a bilayer of GaSe-type GaInTe2 (Te-Ga-In-Te from the bottom) on GaSe-type GaInTe2 (Te-In-Ga-Te from the bottom) sliding from AbbA BccB to AbbA CaaC stacking (sites lettered from the bottom, anions in capitals) was studied in DFT-LDA (remark: not checked against measurements; the LDA lacks long-range dispersion), where its binding energy per area between adjacent layers equals 10.53 meV/Å². Within rev-vdW-DF2, SnSSe over ZrSe$_2$ (S, Sn and Se planes from the bottom up) under AbC AbC-to-AbC BcA sliding (sites lettered from the bottom, anions in capitals, strained to a common lattice) (remark: not checked against measurements; rough, as the gap is nearly or fully closed; sensitive to the choice of valence shells) is found to have an E$_{bind}$ in the AbC AbC stacking of 19.47 meV/Å², a sliding activation energy out of AbC AbC stacking of 34.73 meV per unit cell, a sliding barrier per area out of AbC AbC stacking of 2.832 meV/Å², an interlayer sliding barrier out of the AbC BcA stacking of 6.28 meV per unit cell and a peak interlayer shear stress out of AbC AbC stacking of 536 MPa. an antiparallel bilayer of CdI2-type ZnCl2 on GaS sliding from AbbA BaC to AbbA CbA stacking (sites lettered from the bottom, anions in capitals, strained to a common lattice) was studied in optB86b-vdW (remark: not checked against measurements; this method probably binds layers somewhat too strongly), where its interlayer binding energy (in AbbA CbA stacking) equals 17.77 meV/Å², its sliding energy barrier out of the AbbA CbA stacking equals 11.66 meV per unit cell, its sliding barrier per area (out of AbbA CbA stacking) equals 1.055 meV/Å² and its sliding energy barrier from AbbA BaC stacking equals 11.00 meV per unit cell. the PtSSe-on-SnS$_2$ bilayer, with the PtSSe layer ordered S-Pt-Se upward, going from AbC AcB to AbC BaC stacking by sliding (sites lettered from the bottom, anions in capitals, strained to a common lattice) was studied in r2SCAN+rVV10 (remark: not checked against measurements), where its interlayer binding energy in AbC BaC stacking equals 17.28 meV/Å², its sliding barrier out of AbC BaC stacking equals 18.19 meV per unit cell, its sliding barrier normalized by interface area, out of AbC BaC stacking equals 1.594 meV/Å², its sliding barrier out of AbC AcB stacking equals 17.43 meV per unit cell and its peak interlayer shear stress out of AbC BaC stacking equals 403 MPa. Within optB86b-vdW, a bilayer of BiTeI (Te-Bi-I from the bottom) sliding from AbC AcB to AbC BaC stacking (sites lettered from the bottom, anions in capitals) (remark: not checked against measurements; sensitive to the choice of valence shells) is found to have an interlayer binding energy in AbC BaC stacking of 17.83 meV/Å², a sliding barrier out of AbC BaC stacking of 23.37 meV per unit cell, a sliding barrier normalized by interface area, out of AbC BaC stacking of 1.432 meV/Å², a sliding barrier out of AbC AcB stacking of 20.06 meV per unit cell and a peak interlayer shear stress out of AbC BaC stacking of 293 MPa. a 3-layer stack of α-In2Se3 (fourfold side down) in AbBcA CaAbC BcCaB stacking (sites lettered from the bottom, anions in capitals) was studied in optB86b-vdW (remark: not checked against measurements; rough, as the gap is nearly or fully closed; sensitive to the choice of valence shells), where its layer-layer binding energy per vdW interface equals 20.09 meV/Å². Within r2SCAN+rVV10, a bilayer of GaSe-type GaInS2 (S-In-Ga-S from the bottom) on ZrS2 sliding from AbC AbbA to AbC BccB stacking (sites lettered from the bottom, anions in capitals, strained to a common lattice) (remark: not checked against measurements) is found to have an interlayer binding energy (in AbC AbbA stacking) of 16.07 meV/Å², an interlayer sliding barrier for sliding away from AbC AbbA stacking of 17.92 meV per unit cell, a sliding barrier per area out of AbC AbbA stacking of 1.517 meV/Å² and a sliding barrier out of AbC BccB stacking of 8.86 meV per unit cell. untwisted (0°) bilayer GaSe under in-plane interlayer translation from AbbA BccB to AbbA CaaC (at +2% biaxial strain, sites lettered from the bottom, anions in capitals) was studied in optB86b-vdW (remark: not checked against measurements; sensitive to the choice of valence shells), where its binding energy per area between adjacent layers equals 18.54 meV/Å², its energy barrier to lateral sliding of the layers equals 16.64 meV per unit cell, its energy barrier per unit area for interlayer sliding equals 1.297 meV/Å² and its peak interlayer shear stress τ$_{max}$ equals 293 MPa. Within optB86b-vdW, a stack of MoS2, WS2 and WS2 (bottom to top) in AbA BaB AcA stacking (sites lettered from the bottom, anions in capitals, strained to a common lattice) (remark: not checked against measurements; this method probably binds layers somewhat too strongly) is found to have a layer-layer binding energy per vdW interface of 25.11 meV/Å². 5L WSe$_2$ (AbA/BcB/AbA/BcB/AbA) (sites lettered from the bottom, anions in capitals) was studied in optB86b-vdW (remark: not checked against measurements; sensitive to the choice of valence shells), where its layer-layer binding energy per vdW interface equals 24.83 meV/Å². a 3-layer stack of MoS2 in AbA BcB CaC stacking (sites lettered from the bottom, anions in capitals) was studied in optB86b-vdW (remark: not checked against measurements; this method probably binds layers somewhat too strongly), where its layer-layer binding energy per vdW interface equals 25.18 meV/Å². a 5-layer stack of BN in Ab Bc Cb Bc Ca stacking (sites lettered from the bottom, anions in capitals) was studied in optB86b-vdW (remark: not checked against measurements; this method probably binds layers somewhat too strongly), where its layer-layer binding energy per vdW interface equals 25.45 meV/Å².